formula, case, functional, remark, result
a-Si3N4 with an areal density of 4.3 per nm² for NH2 and 4.3 per nm² for NH, "reaction N-H* + Ru(EtCp)2 → N-Ru(EtCp)* + EtCpH (Ru(EtCp)2 = bis(ethylcyclopentadienyl)ruthenium) at a full inhibitor layer of pivalic acid (bound by tBuCOOH + NH2* → C5H9O2* + NH3; 3.4 per nm²), less one molecule per cell,, 1.16 nm² surface unit cell", r2SCAN+rVV10, not checked against measurements; a higher saddle may lie on the way; its edge-sharing tetrahedra may be unusually reactive; one patch of a glass that a learned potential made; the slab has a lower form, "apparent activation energy relative to the separated reactants 3.26 eV; activation barrier from the adsorbed state 4.11 eV; increase in TS energy caused by the inhibitor, relative to the uninhibited surface, each at its best site 1.65 eV"
amorphous Al2O3 surface bearing 7.2 OH groups per nm², "reaction [C4H12NSi]* + Mo(CO)6 → [C4H12NSi]Mo(CO)5* + CO at a full inhibitor layer of bis(dimethylamino)dimethylsilane (bound by SiMe2(NMe2)2 + H* → SiC4H12N* + C2H7N; 1.8 per nm²), 1.11 nm² surface unit cell", rev-vdW-DF2//r2SCAN+rVV10, not checked against measurements; an unconfirmed saddle; one patch of a glass that a learned potential made; the slab has a lower form, apparent activation energy relative to the separated reactants 1.41 eV; activation barrier from the adsorbed state 1.84 eV
"amorphous SiO2 with a methylated surface, used as a model of SiOCH, having 2.8 Si-CH3 and 1.4 OH per square nanometer", "reaction O-[C3H9Si]* + SiH2(NEt2)2 → O-SiH2(NEt2)* + [C3H9Si]NEt2 (SiH2(NEt2)2 = bis(diethylamino)silane) at a full inhibitor layer of (dimethylamino)trimethylsilane (bound by SiMe3(NMe2) + H* → SiC3H9* + C2H7N; 0.7 per nm²), 1.45 nm² surface unit cell", HSE06-D3(BJ)//r2SCAN+rVV10, not checked against measurements; an unconfirmed saddle; one patch of a glass that a learned potential made; the slab may have a lower form, apparent activation energy relative to the separated reactants 1.10 eV; activation barrier from the adsorbed state 1.98 eV
clean ruthenium (0001) surface, "reaction HfCpCl3 → C5H4Cl3Hf* + H* (by C-H scission; HfCpCl3 = trichloro(cyclopentadienyl)hafnium) at a full inhibitor layer of aniline (bound by aniline → C6H6N* + ½ H2; 1.9 per nm²), 1.57 nm² surface unit cell", optB88-vdW//r2SCAN+rVV10, not checked against measurements, "apparent activation energy relative to the separated reactants -0.91 eV; activation barrier from the adsorbed state 1.26 eV; increase in TS energy caused by the inhibitor, relative to the uninhibited surface, each at its best site 0.81 eV; reaction energy to the adsorbed products, relative to the separated reactants -1.38 eV"
clean molybdenum (110) surface, "reaction MoO2Cl2 → MoO2Cl* + Cl* at a full inhibitor layer of 1,3-dimethylimidazol-2-ylidene (bound by IMe → C5H7N2* + ½ H2; 2.6 per nm²), less one molecule per cell,, 1.54 nm² surface unit cell", r2SCAN+rVV10, "not checked against measurements; a structure isn't fully relaxed; from a constrained structure, not a true saddle; its electronic state is in doubt", apparent activation energy relative to the separated reactants -4.32 eV
clean tungsten (110) surface, "reaction Mo(CO)6 → Mo(CO)5* + CO*, 1.13 nm² surface unit cell", RPBE//r2SCAN+rVV10, "r2SCAN+rVV10 missed its lab check on barriers; from a constrained structure, not a true saddle", apparent activation energy relative to the separated reactants -2.34 eV
clean copper (111) surface, "reaction SiH2I2 → SiHI2* + H* at a full inhibitor layer of butanethiol (bound by BuSH → C4H9S* + ½ H2; 6.1 per nm²), 1.48 nm² surface unit cell", r2SCAN+rVV10, "not checked against measurements; a higher saddle may lie on the way; an unconfirmed saddle; other bonds change too; the inhibitors move aside, over an unknown barrier", "apparent activation energy relative to the separated reactants 2.05 eV; activation barrier from the adsorbed state 2.34 eV; increase in TS energy caused by the inhibitor, relative to the uninhibited surface, each at its best site 3.30 eV"
"TiN(111), with a full layer of O in the places of the next N, and H on one O in three, carrying the product of O-H* + RuO4 → O* and (RuO4·H)*", "reaction RuO3(OH)* + H2 → RuHO2(OH)2*, 0.93 nm² cell", optB88-vdW//r2SCAN+rVV10, not checked against measurements; the reference surface relaxed to a lower form, "apparent activation energy relative to the separated reactants 0.21 eV; reaction energy to the adsorbed products, relative to the separated reactants -1.10 eV"
amorphous HfO2 with 6.7 OH per nm², "reaction O-H* + HfCp2Cl2 → O-Hf(C5H5)2Cl* + HCl (HfCp2Cl2 = dichlorobis(cyclopentadienyl)hafnium) at a full inhibitor layer of bis(dimethylamino)dimethylsilane (bound by SiMe2(NMe2)2 + H* → SiC4H12N* + C2H7N; 1.7 per nm²), 1.19 nm² cell", optB88-vdW//r2SCAN+rVV10, "not checked against measurements; from a constrained structure, not a true saddle; one patch of a glass that a learned potential made", "apparent activation energy relative to the separated reactants 0.56 eV; activation barrier from the adsorbed state 1.45 eV; increase in TS energy caused by the inhibitor, relative to the uninhibited surface, each at its best site 1.24 eV"
amorphous TiO2 surface bearing 4.1 OH groups per nm², "reaction O-[C3H9Si]* + Ti(NMe2)4 → O-Ti(NMe2)3* + [C3H9Si]NMe2 (Ti(NMe2)4 = tetrakis(dimethylamido)titanium) at a full inhibitor layer of (dimethylamino)trimethylsilane (bound by SiMe3(NMe2) + H* → SiC3H9* + C2H7N; 3.4 per nm²), 1.46 nm² surface unit cell", rev-vdW-DF2//r2SCAN+rVV10, not checked against measurements; an unconfirmed saddle; one patch of a glass that a learned potential made, apparent activation energy relative to the separated reactants 1.81 eV; activation barrier from the adsorbed state 2.39 eV